BaSb$_2$Xe$_5$F$_{22}$ [Fmmm] by DFT (r2SCAN) => net spin moment 0.00 μB per atom